- amorphous In-Zn oxide (In:Zn = 1:3), Zn atom (bonded to 3 O; to 4 O without the defect; 1.34 Å from the defect) at an O vacancy with one H 3.7 Å away (charge -1; as H on metal; the missing O was bonded to 4 Zn; the metals nearest to the vacant site are Zn at 1.3 Å, Zn at 1.7 Å, Zn at 1.7 Å, Zn at 2.8 Å and In at 3.3 Å): HSE06 on r2SCAN geometries (remark: such values missed their lab check; a learned potential made the glass; it may ionize in a larger cell; metals trap two of the electrons, and in HSE06 such forms are almost never as stable as charge +1; includes a lasting rearrangement of the glass) quadrupole coupling C_Q of ⁶⁷Zn 31.6 MHz
- amorphous Ga-Zn mixed oxide with a molar Ga-to-Zn ratio of 1:2, Zn atom (bonded to 4 O; 2.58 Å from the defect) at interstitial H (charge -1; as a hydroxyl; nearest metals Zn at 2.2 Å, Zn at 2.4 Å, Zn at 2.4 Å, Zn at 2.5 Å and Zn at 2.6 Å): DFT (r2SCAN) (remark: such values missed their lab check; a learned potential made the glass; metals trap two of the electrons, and in HSE06 such forms are almost never as stable as charge +1; includes a lasting rearrangement of the glass) quadrupole coupling C_Q of ⁶⁷Zn -18.5 MHz, field-gradient asymmetry η 0.51
- amorphous In-Zn mixed oxide with a molar In-to-Zn ratio of 1:5, Zn atom (bonded to 4 O and 1 H; to 4 O without the defect; 1.89 Å from the defect) at an O vacancy with one H 3.5 Å away (charge -1; as H on metal; the missing O was bonded to 1 In and 3 Zn; the metals nearest to the vacant site are In at 1.6 Å, Zn at 1.9 Å, Zn at 2.6 Å, Zn at 2.6 Å and Zn at 3.0 Å): LAK on r2SCAN geometries (remark: such values missed their lab check; a learned potential made the glass; metals trap two of the electrons, and in HSE06 such forms are almost never as stable as charge +1; includes a lasting rearrangement of the glass) quadrupole coupling C_Q of ⁶⁷Zn 14.5 MHz
- amorphous Ga-Zn oxide (Ga:Zn = 1:1), Zn atom (bonded to 4 O; 3.50 Å from the defect) at an O vacancy holding two H (charge 0; as two H on metals; the missing O was bonded to 2 Ga and 1 Zn; nearest metals Ga at 1.8 Å, Ga at 1.9 Å, Zn at 2.4 Å, Zn at 2.6 Å and Ga at 3.4 Å): LAK on r2SCAN geometries (remark: such values missed their lab check; a learned potential made the glass; includes a lasting rearrangement of the glass) quadrupole coupling C_Q of ⁶⁷Zn 14.3 MHz
- amorphous Ga-Zn mixed oxide with a molar Ga-to-Zn ratio of 1:5, Zn atom (bonded to 4 O; 2.45 Å from the defect) at interstitial H (charge +1; as a hydroxyl; nearest metals Zn at 2.4 Å, Zn at 2.5 Å, Zn at 2.6 Å, Zn at 2.8 Å and Zn at 2.8 Å): DFT (r2SCAN) (remark: such values missed their lab check; a learned potential made the glass) quadrupole coupling C_Q of ⁶⁷Zn 17.2 MHz, field-gradient asymmetry η 0.73
- amorphous In-Zn mixed oxide with a molar In-to-Zn ratio of 2:1, Zn atom (bonded to 4 O at 1.88 to 2.06 Å), non-defective cell, melt-quench realization 8: HSE06 on r2SCAN geometries (remark: such values missed their lab check; a learned potential made the glass) quadrupole coupling C_Q of ⁶⁷Zn -23.9 MHz